DFT results

| compound | symmetry | theory | result |
|---|---|---|---|
| monoclinic Ru<sub>2</sub>MgLa<sub>2</sub> | C2/c | r²SCAN | La 5d partial density of states at the Fermi level per eV per La atom 0.22; La 4f partial density of states at the Fermi level per eV per La atom 0.021; Ru 4d partial density of states at the Fermi level per eV per Ru atom 0.21 |
| FeCuAl2 | P4/mmm | r²SCAN | Fe 3d partial density of states at the Fermi level per eV per Fe atom 0.46; Cu 3d partial density of states at the Fermi level per eV per Cu atom 0.070; Al 3p partial density of states at the Fermi level per eV per Al atom 0.15 |
| orthorhombic AlCo<sub>2</sub>Ho<sub>2</sub> | Immm | r²SCAN | Ho 5d partial density of states at the Fermi level per eV per Ho atom 0.56; Co 3d partial density of states at the Fermi level per eV per Co atom 0.74; Al 3p partial density of states at the Fermi level per eV per Al atom 0.57 |
| monoclinic AlMg<sub>6</sub>Sr<sub>2</sub> | C2/m | r²SCAN | Sr 4d partial density of states at the Fermi level per eV per Sr atom 0.70; Al 3p partial density of states at the Fermi level per eV per Al atom 0.44 |
| orthorhombic RhCo<sub>2</sub>YB<sub>2</sub> | Cmmm | r²SCAN | Y 4d partial density of states at the Fermi level per eV per Y atom 0.25; Co 3d partial density of states at the Fermi level per eV per Co atom 0.29; Rh 4d partial density of states at the Fermi level per eV per Rh atom 0.31; B 2p partial density of states at the Fermi level per eV per B atom 0.12 |
| NdMgCu4 | F-43m | r²SCAN | Nd 5d partial density of states at the Fermi level per eV per Nd atom 0.82; Cu 3d partial density of states at the Fermi level per eV per Cu atom 0.11 |
| monoclinic AuRu<sub>2</sub>La<sub>6</sub> | C2/m | r²SCAN | La 5d partial density of states at the Fermi level per eV per La atom 0.87; La 4f partial density of states at the Fermi level per eV per La atom 0.11; Ru 4d partial density of states at the Fermi level per eV per Ru atom 0.42; Au 5d partial density of states at the Fermi level per eV per Au atom 0.085 |
| tetragonal FeSc<sub>2</sub>Y | P4/mmm | r²SCAN | Y 4d partial density of states at the Fermi level per eV per Y atom 1.55; Sc 3d partial density of states at the Fermi level per eV per Sc atom 0.73; Fe 3d partial density of states at the Fermi level per eV per Fe atom 1.27 |
| hexagonal Al<sub>3</sub>AgLa<sub>3</sub>Ge<sub>2</sub> | P-62m | r²SCAN | La 5d partial density of states at the Fermi level per eV per La atom 0.63; La 4f partial density of states at the Fermi level per eV per La atom 0.076; Ag 4d partial density of states at the Fermi level per eV per Ag atom 0.13; Al 3p partial density of states at the Fermi level per eV per Al atom 0.29; Ge 4s partial density of states at the Fermi level per eV per Ge atom 0.022; Ge 4p partial density of states at the Fermi level per eV per Ge atom 0.29 |
| hexagonal Cu<sub>9</sub>Mn<sub>3</sub>Sm<sub>2</sub>P<sub>7</sub> | P-6 | r²SCAN | Sm 5d partial density of states at the Fermi level per eV per Sm atom 0.15; Mn 3d partial density of states at the Fermi level per eV per Mn atom 0.12; Cu 3d partial density of states at the Fermi level per eV per Cu atom 0.035; P 3p partial density of states at the Fermi level per eV per P atom 0.094 |
| tetragonal AlGaPd<sub>2</sub>Sr | P4/nmm | r²SCAN | Sr 4d partial density of states at the Fermi level per eV per Sr atom 0.53; Pd 4d partial density of states at the Fermi level per eV per Pd atom 0.28; Ga 4s partial density of states at the Fermi level per eV per Ga atom 0.084; Ga 4p partial density of states at the Fermi level per eV per Ga atom 0.66; Al 3p partial density of states at the Fermi level per eV per Al atom 0.69 |
| Pd6PtCu | P4/mmm | r²SCAN | Pd 4d partial density of states at the Fermi level per eV per Pd atom 1.21; Pt 5d partial density of states at the Fermi level per eV per Pt atom 1.63; Cu 3d partial density of states at the Fermi level per eV per Cu atom 0.29 |